Ba3In2(PO4)4 (P21/c) was studied in r²SCAN, where its elastic constant (C46) equals -0.6 GPa.